## FO3Rb7 [Cmcm, orthorhombic]
HSE06 results
computed E_g^dir: 2.34 eV